Formula & Space group & Case & Method & Calculated energy gap [eV] \\
\hline
WS2 & - & sheet, -1% biaxial strain in its plane & GLLB-SC & 2.59 \\
MgAg2SiTeSe3 & Cc & - & HSE06 hybrid DFT & 0.00 \\
Fe$_3$Sn & Pm$\bar{3}$n & - & PBEsol+DMFT & 0.00 \\
C$_{12}$H$_8$O$_4$S$_4$ & C222$_1$ & -2.4% equibiaxial strain in (001) & HSE06+D3(BJ) & 2.42 \\
NbCo$_3$ & I4/mmm & at 6 GPa & PBEsol+SOC & 0.00 \\
MoSn4S10 & P-3m1 & - & HSE06 hybrid DFT & 0.00 \\
NaLa$_2$TaO$_6$ & P2$_1$/c & +1.6% equibiaxial strain in (100) & r2SCAN meta-GGA & 4.52 \\
TaAs (tantalum monoarsenide) & Fm$\bar{3}$m & - & DFT-LDA & 0.00 \\
Ca$_2$WTiO$_6$ & C2/m & - & PBEsol+DMFT & 0.00 \\
SrWO$_4$ (strontium tungsten oxide) & I4$_1$/amd & at the lattice parameters of BaWO$_4$ & GW (G0W0@r²SCAN) & 7.05 \\
TaPd$_6$Zn & P4/mmm & - & HSE06 hybrid DFT & 0.00 \\
HfSi4C4Sn & Cm & +1.5% biaxial strain in the (001) plane & HSE06 hybrid DFT & 0.00 \\